First-principles data

gas-phase abstraction Ti(N(CH3)2)3Cp + H → Ti(CH3NCH2)(N(CH3)2)2Cp + H2 by transition-state theory with Eckart tunneling on PW6B95-D3(BJ)//ωB97X-D3(BJ) (remark: not checked against measurements) → log10 rate constant (cm3 molecule-1 s-1, 100 °C, high-P limit) -10.9, log10 rate constant (cm3 molecule-1 s-1, 200 °C, high-P limit) -10.9, log10 rate constant (cm3 molecule-1 s-1, 300 °C, high-P limit) -10.9, log10 rate constant (cm3 molecule-1 s-1, 400 °C, high-P limit) -10.8
gas-phase abstraction Rh(acac)(cod) + OH → Rh(CH3C(O)CHC(CH2)O)(cod) + H2O, acac: acetylacetonate, cod: 1,5-cyclooctadiene by transition-state theory with Eckart tunneling on r2SCAN-D4//ωB97X-D3(BJ) (remark: not checked against measurements; part of the path wasn't followed, so the barrier may be higher; overstated, as the saddle lies below the reactants) → log10 rate constant (cm3 molecule-1 s-1, 100 °C, high-P limit) -9.7, log10 rate constant (cm3 molecule-1 s-1, 200 °C, high-P limit) -10.5, log10 rate constant (cm3 molecule-1 s-1, 300 °C, high-P limit) -11.1, log10 rate constant (cm3 molecule-1 s-1, 400 °C, high-P limit) -11.4
protolytic ligand substitution of RhCl(CO)₂(g) with (CH₃)₂NNH₂(g) that produces Rh(CH₃N(CH₃)NH)(CO)₂(g) and releases HCl(g) by transition-state theory with Eckart tunneling on CCSD(T)//ωB97X-D3(BJ) (remark: the same calculation in ωB97M-V missed its lab check on rates; overstated, as the saddle lies below the reactants; the pair may be trapped as a complex; its basis overbinds saddles with such heavy atoms, so the barrier is probably too low) → log10 rate constant (cm3 molecule-1 s-1, 100 °C, high-P limit) -9.6, log10 rate constant (cm3 molecule-1 s-1, 200 °C, high-P limit) -10.5, log10 rate constant (cm3 molecule-1 s-1, 300 °C, high-P limit) -11.5, log10 rate constant (cm3 molecule-1 s-1, 400 °C, high-P limit) -12.1
homogeneous gas reaction in which TiI₄ and Al(C₂H₅)₃ swap ligands to yield Ti(C₂H₅)I₃ and Al(C₂H₅)₂I by transition-state theory with Eckart tunneling on ωB97M-V//ωB97X-D3(BJ) (remark: not checked against measurements; overstated, as the saddle lies below the reactants) → log10 rate constant (cm3 molecule-1 s-1, 100 °C, high-P limit) -14.7, log10 rate constant (cm3 molecule-1 s-1, 200 °C, high-P limit) -14.9, log10 rate constant (cm3 molecule-1 s-1, 300 °C, high-P limit) -15.0, log10 rate constant (cm3 molecule-1 s-1, 400 °C, high-P limit) -15.1
gas-phase reaction HF + SiH(OSiH3)3 → H2 + SiF(OSiH3)3, second reactant: a molecular model of a hydride; surface modeled: silica by transition-state theory with Eckart tunneling on r2SCAN-D4//ωB97X-D3(BJ) (remark: not checked against measurements) → log10 rate constant (cm3 molecule-1 s-1, 100 °C, high-P limit) -26.3, log10 rate constant (cm3 molecule-1 s-1, 200 °C, high-P limit) -23.5, log10 rate constant (cm3 molecule-1 s-1, 300 °C, high-P limit) -21.6, log10 rate constant (cm3 molecule-1 s-1, 400 °C, high-P limit) -20.3
silylation channel of the gas-phase WBr₅ + SiH₄ reaction leading to W(SiH₃)Br₄ + HBr by transition-state theory with Eckart tunneling on PW6B95-D3(BJ)//ωB97X-D3(BJ) (remark: not checked against measurements; a structure keeps a stray imaginary mode; strong spin-orbit coupling is left out) → log10 rate constant (cm3 molecule-1 s-1, 100 °C, high-P limit) -25.8, log10 rate constant (cm3 molecule-1 s-1, 200 °C, high-P limit) -23.0, log10 rate constant (cm3 molecule-1 s-1, 300 °C, high-P limit) -21.2, log10 rate constant (cm3 molecule-1 s-1, 400 °C, high-P limit) -19.9
SiH<sub>4</sub> oxidative addition at Ir(Me-amd)(CO)<sub>2</sub> forming IrH(Me-amd)(SiH<sub>3</sub>)(CO)<sub>2</sub> in the gas phase, Me-amd: N,N'-dimethylacetamidinate by transition-state theory with Eckart tunneling on r2SCAN-D4//ωB97X-D3(BJ) (remark: the same calculation in ωB97M-V missed its lab check on rates; may be far slower at low pressure) → log10 rate constant (cm3 molecule-1 s-1, 100 °C, high-P limit) -20.2, log10 rate constant (cm3 molecule-1 s-1, 200 °C, high-P limit) -18.9, log10 rate constant (cm3 molecule-1 s-1, 300 °C, high-P limit) -18.0, log10 rate constant (cm3 molecule-1 s-1, 400 °C, high-P limit) -17.3
gas-phase oxidative addition Ru(C2H5)Cp(CO) + H2 → RuH2(C2H5)Cp(CO) by transition-state theory with Eckart tunneling on r2SCAN-D4//ωB97X-D3(BJ) (remark: the same calculation in ωB97M-V missed its lab check on rates; part of the path wasn't followed, so the barrier may be higher; a lower saddle may exist; one step's saddle wasn't found in DFT; may be far slower at low pressure) → log10 rate constant (cm3 molecule-1 s-1, 100 °C, high-P limit) -18.2, log10 rate constant (cm3 molecule-1 s-1, 200 °C, high-P limit) -16.4, log10 rate constant (cm3 molecule-1 s-1, 300 °C, high-P limit) -15.2, log10 rate constant (cm3 molecule-1 s-1, 400 °C, high-P limit) -14.4
the gas-phase silylation Cu(acac)2 + SiH4 → Cu(SiH3)(acac) + Hacac, Hacac: acetylacetone (enol), acac: acetylacetonate by transition-state theory with Eckart tunneling on ωB97M-V//ωB97X-D3(BJ) (remark: not checked against measurements) → log10 rate constant (cm3 molecule-1 s-1, 100 °C, high-P limit) -33.6, log10 rate constant (cm3 molecule-1 s-1, 200 °C, high-P limit) -29.1, log10 rate constant (cm3 molecule-1 s-1, 300 °C, high-P limit) -26.2, log10 rate constant (cm3 molecule-1 s-1, 400 °C, high-P limit) -24.1
gas-phase ligand exchange Mo(CH2CHCH2)Cp(CO)2 + AlH3 → MoHCp(CO)2 + AlH2(CH2CHCH2) by transition-state theory with Eckart tunneling on ωB97M-V//ωB97X-D3(BJ) (remark: not checked against measurements; one step's saddle wasn't found in DFT; the pair may be trapped as a complex) → log10 rate constant (cm3 molecule-1 s-1, 100 °C, high-P limit) -23.7, log10 rate constant (cm3 molecule-1 s-1, 200 °C, high-P limit) -21.0, log10 rate constant (cm3 molecule-1 s-1, 300 °C, high-P limit) -19.6, log10 rate constant (cm3 molecule-1 s-1, 400 °C, high-P limit) -18.6
gas-phase protolysis Ir(acac)(CO)2 + CH3OH → Ir(CH3O)(CO)2 + Hacac, Hacac: acetylacetone (enol), acac: acetylacetonate by transition-state theory with Eckart tunneling on ωB97M-V//ωB97X-D3(BJ) (remark: this method missed its lab check on rates; in ωB97M-V at 300 °C it's limited by the products' separation, so only an upper bound) → log10 rate constant (cm3 molecule-1 s-1, 100 °C, high-P limit) -28.3, log10 rate constant (cm3 molecule-1 s-1, 200 °C, high-P limit) -23.9, log10 rate constant (cm3 molecule-1 s-1, 300 °C, high-P limit) -21.2, log10 rate constant (cm3 molecule-1 s-1, 400 °C, high-P limit) -19.8
WOCl<sub>4</sub> + AlH(CH<sub>3</sub>)<sub>2</sub> → WH(O)Cl<sub>3</sub> + Al(CH<sub>3</sub>)<sub>2</sub>Cl (gas-phase ligand exchange) by transition-state theory with Eckart tunneling on ωB97M-V//ωB97X-D3(BJ) (remark: not checked against measurements; in ωB97M-V at 300 °C it's limited by collisions, so only an upper bound; one step's saddle wasn't found in DFT; overstated, as the saddle lies below the reactants) → log10 rate constant (cm3 molecule-1 s-1, 100 °C, high-P limit) -9.5, log10 rate constant (cm3 molecule-1 s-1, 200 °C, high-P limit) -9.5, log10 rate constant (cm3 molecule-1 s-1, 300 °C, high-P limit) -9.4, log10 rate constant (cm3 molecule-1 s-1, 400 °C, high-P limit) -9.4
the gas-phase reaction HF + Si(OSiH3)3 → H + SiF(OSiH3)3, second reactant: a molecular model of an E′ centre, which is a threefold Si with an unpaired electron; surface modeled: silica by transition-state theory with Eckart tunneling on r2SCAN-D4//ωB97X-D3(BJ) (remark: not checked against measurements) → log10 rate constant (cm3 molecule-1 s-1, 100 °C, high-P limit) -19.4, log10 rate constant (cm3 molecule-1 s-1, 200 °C, high-P limit) -18.1, log10 rate constant (cm3 molecule-1 s-1, 300 °C, high-P limit) -17.3, log10 rate constant (cm3 molecule-1 s-1, 400 °C, high-P limit) -16.6
the gas-phase silylation Zn(CH3)2 + SiH4 → Zn(SiH3)(CH3) + CH4 by transition-state theory with Eckart tunneling on ωB97M-V//ωB97X-D3(BJ) (remark: not checked against measurements) → log10 rate constant (cm3 molecule-1 s-1, 100 °C, high-P limit) -37.4, log10 rate constant (cm3 molecule-1 s-1, 200 °C, high-P limit) -32.2, log10 rate constant (cm3 molecule-1 s-1, 300 °C, high-P limit) -28.6, log10 rate constant (cm3 molecule-1 s-1, 400 °C, high-P limit) -26.0
reaction of HfF<sub>4</sub> with Si<sub>2</sub>H<sub>6</sub> to form Hf(SiH<sub>3</sub>)F<sub>3</sub> and SiH<sub>3</sub>F in the gas phase by transition-state theory with Eckart tunneling on CCSD(T)//ωB97X-D3(BJ) (remark: not checked against measurements; its basis overbinds saddles with such heavy atoms, so the barrier is probably too low) → log10 rate constant (cm3 molecule-1 s-1, 100 °C, high-P limit) -34.0, log10 rate constant (cm3 molecule-1 s-1, 200 °C, high-P limit) -29.7, log10 rate constant (cm3 molecule-1 s-1, 300 °C, high-P limit) -26.9, log10 rate constant (cm3 molecule-1 s-1, 400 °C, high-P limit) -24.9
gas-phase reaction SiHCl<sub>3</sub> + CH<sub>3</sub>CH(CH<sub>3</sub>)OH → SiHCl<sub>2</sub>OCH(CH<sub>3</sub>)<sub>2</sub> + HCl by transition-state theory with Eckart tunneling on ωB97M-V//ωB97X-D3(BJ) (remark: this method missed its lab check on rates) → log10 rate constant (cm3 molecule-1 s-1, 100 °C, high-P limit) -21.1, log10 rate constant (cm3 molecule-1 s-1, 200 °C, high-P limit) -19.9, log10 rate constant (cm3 molecule-1 s-1, 300 °C, high-P limit) -19.1, log10 rate constant (cm3 molecule-1 s-1, 400 °C, high-P limit) -18.6